First-principles data

At the DFT-r2SCAN level, Ag4Se2S [C2/m] shows a mean atoms-in-molecules (AIM) basin volume for Ag of 19.1 Å3, a mean atoms-in-molecules (AIM) basin volume for Se of 24.1 Å3 and a mean atoms-in-molecules (AIM) basin volume for S of 21.5 Å3.
At the DFT-r2SCAN level, IrAgZn2 [P4/mmm, tetragonal] shows a mean atoms-in-molecules (AIM) basin volume for Ir of 19.5 Å3, a mean atoms-in-molecules (AIM) basin volume for Ag of 15.8 Å3 and a mean atoms-in-molecules (AIM) basin volume for Zn of 10.9 Å3.